{"compound": "clean β-Ga2O3(010) slab", "system": "surface Ga atom (bonded to 3 O, and to C of the adsorbate; 0.1 Å above the adsorbate-free surface's top heavy atom) beside reacted ZnEt2 (split into C2H5Zn (on Ga and O) and C2H5 (on Ga)), surface coverage 0.73 nm⁻²", "method": "HSE06 ΔSCF on r2SCAN+rVV10 geometries", "remark": "its lab check passed, but had no case like this; the surface is metastable, as it has a lower form; other products may be lower", "binding energy offset of the gallium 2p3/2 photoemission peak from the substrate's own peak [eV]": -0.51}